[HSE12s+SOC] GaAl2P2Sb (Cm), (010) surface, 10.0 Å film: IP = 5.7 eV
[TPSS] Mg₂SSe(1 0 0) surface (No. 59), 7.5 Å thick: IP = 5.2 eV
[r2SCAN+D3(BJ)-ATM] K₃Na₂I₅(0 1 0) surface (No. 71), 6.8 Å thick: IP = 6.1 eV
[GGA-PBEsol] TlMnSbI₆(11-20) surface (No. 149), 15.0 Å thick: IP = 5.7 eV
[r2SCAN+rVV10] ScTeI, Te-site S (S_Te) in a sheet, 1-in-12 replacement (remark: doubtful): IP = 5.6 eV
[optB86b-vdW] cubic elpasolite Cs₂KInCl₆(1 1 0) surface, 15.4 Å thick: IP = 6.7 eV
[r²SCAN] CuAlF₆(11-20) surface (No. 148), 9.7 Å thick: IP = 10.4 eV
[GGA-PBEsol] YCrO₃(0 0 1) surface (No. 62), 7.8 Å thick (remark: not the ground state): IP = 3.8 eV